[r2SCAN meta-GGA] Cu3WSbTe3 (space group R3m): ρ_calc = 7.15 g/cc, atomization energy per atom = 3.66 eV per atom
[r2SCAN meta-GGA] ScTiN₂ (space group P6₃/mmc): V/N = 10.4 Å³ per atom
[r²SCAN+rVV10] KHoS2 (space group R-3m) (remark: 4f moments left out): net magnetization = 0.00 Bohr magnetons per atom
[HSE06 hybrid DFT] PtS₂ (space group Fd3̄m): formation energy per atom = -0.44 eV per atom; vs experiment: PtS2 (P-3m1): formation enthalpy -26.4 kcal/mol (298 K)
[r2SCAN meta-GGA] Co3Ni (space group P63/mmc): maximum local magnetic moment = 1.94 μB, magnetization = 1.67 T, abs((N_↑ − N_↓)/(N_↑ + N_↓)) at E_F = 48 %, energy advantage of parallel spin alignment over the best alternative arrangement = 122 meV per magnetic atom
[HSE06+D3] Li₂AgPS₄ (space group Pmn2₁): formation energy per atom = -0.82 eV per atom
[r2SCAN meta-GGA] Zn₂SnAs₂Se (space group I4̄m2): net magnetization = 0.00 Bohr magnetons per atom
[r²SCAN+rVV10] Y₃Au₃Bi₄ (space group R3m): ρ_calc = 10.35 g/cc, formation energy ΔE_cp relative to the most competing phases = 80 meV atom⁻¹, atomization energy per atom = 4.15 eV per atom, DOS(E_F) = 0.14 per eV per atom